{"formula": "monoclinic PtPd₅Cu₆ intermetallic", "sg": "C2/m", "case": "Au_Cu (next to 6 Pd and 2 Pt), 1/18 substitution", "xc": "PBEsol", "substitution energy E_sub [eV]": 0.38}
{"formula": "Ga2AlN3", "sg": "Pm", "case": "Hg substituting for Al (site 2 of 2), 1 in 8", "xc": "PBEsol", "substitution energy E_sub [eV]": 6.66}
{"formula": "NiAs-type PtSn", "case": "Fe_Pt, 1/16 substitution", "xc": "AM05", "remark": "doubtful: it includes the strain energy of another functional's geometry", "substitution energy E_sub [eV]": 1.58}
{"formula": "hexagonal Ni₅Si₃ (nickel silicide)", "sg": "P6₃/mcm", "case": "Fe_Ni (8-fold site), 1/20 substitution", "xc": "HSE06", "substitution energy E_sub [eV]": 1.69}
{"formula": "monoclinic ordered Zr₀.₈Ti₀.₂C", "sg": "C2/m", "case": "Hf_Zr (site 1 of 2), 1/12 substitution", "xc": "MS-B86bl", "remark": "doubtful: it includes the strain energy of another functional's geometry", "substitution energy E_sub [eV]": -0.14}
{"formula": "triclinic In₂Ga₂Al₃Sb₇ (indium gallium aluminum antimonide)", "sg": "P1", "case": "Te_Sb (site 3 of 7), 1/14 substitution", "xc": "LDA", "remark": "doubtful: it includes the strain energy of another functional's geometry", "substitution energy E_sub [eV]": 0.23}
{"formula": "orthorhombic copper germanium selenide", "case": "N_Se (next to 2 Cu and 2 Ge), 1/15 substitution", "xc": "r2SCAN", "substitution energy E_sub [eV]": 1.44}
{"formula": "trigonal Ta₂WSe₄Te₂", "sg": "P3m1", "case": "S_Te (site 1 of 2), 1/8 substitution", "xc": "HSE06", "remark": "doubtful: it includes the strain energy of another functional's geometry", "substitution energy E_sub [eV]": -1.23}
{"formula": "trigonal hafnium digermanide", "sg": "P3₂12", "case": "Zr_Hf, 1/9 substitution", "xc": "r2SCAN+SOC", "remark": "doubtful: it includes the strain energy of another functional's geometry", "substitution energy E_sub [eV]": -0.28}
{"formula": "Cs2CuAuCl6", "sg": "I4/mmm", "case": "F substituting for Cl (next to 1 Au), 1 in 18", "xc": "vdW-DF3-opt2", "substitution energy E_sub [eV]": -0.89}
{"formula": "In5GaN6", "sg": "R3", "case": "C substituting for N (site 4 of 4), 1 in 12", "xc": "MACE-MPA-0+D3(BJ) (machine-learned potential)", "substitution energy E_sub [eV]": 2.12}
{"formula": "rhombohedral LiLa₂FeO₆ (lithium lanthanum iron oxide)", "sg": "R-3", "case": "Rh_Fe, 1/4 substitution", "xc": "vdW-DF-cx", "remark": "not the ground state; doubtful: it includes the strain energy of another functional's geometry", "substitution energy E_sub [eV]": 2.63}